Calculated properties

Crystal; Case; Method; Remark; Result
alpha-Ga2O3; Sb on the Ga site (SbGa), net charge +2 per defect, number density 1 x 10^20/cm^3, scattering by free charge carriers excluded; HSE06 (partly with r²SCAN force constants) + T-matrix and Boltzmann transport; "the same calculation in r2SCAN missed its lab check on dopants that give free carriers; the defect's scattering is probably a little low"; "average phonon-defect scattering rate at 1.5 THz 0.69 ns⁻¹; average phonon-defect scattering rate at 2 THz 2.6 ns⁻¹; average phonon-defect scattering rate at 3 THz 24 ns⁻¹; average phonon-defect scattering rate at 4 THz 62 ns⁻¹; average phonon-defect scattering rate at 6 THz 49 ns⁻¹; average phonon-defect scattering rate at 8 THz 100 ns⁻¹"
HCl-treated TiO2 anatase (101) (bare before treatment, 5.2 HCl/nm² adsorbed); reaction HCl(g) → HCl(surface, split or whole), in-plane supercell area: 1.16 nm2; rev-vdW-DF2//r²SCAN+rVV10; not checked against measurements; "mean reaction energy between zero coverage and this coverage -1.07 eV; incremental reaction energy, averaged from 3.4 per nm² up to this coverage -1.17 eV"